First-principles data

ordered In0.5AlGa0.5O3 [Cm] / DFT (PBE) / mean atomic volume 11.3 A^3/atom
ordered Sc0.25Ga0.5Al0.25N [P3m1] / WC / CBM effective mass 0.24 m0
Mn2FeNi3 [Pmmm] / DFT (PBEsol) (remark: doubtful) / formation energy 0.02 eV per atom
ordered Hf0.5Zr0.5S2 [P-3m1], on the lattice of HfTiS4 / PET-OMat-S+D3(BJ) (machine-learned potential) / Hill-averaged shear modulus GH 37.35 GPa / Hill Young's modulus EH 93.01 GPa / elastic constant C11 156.1 GPa / elastic constant C12 40.53 GPa / elastic constant C13 20.69 GPa / elastic constant C33 93.83 GPa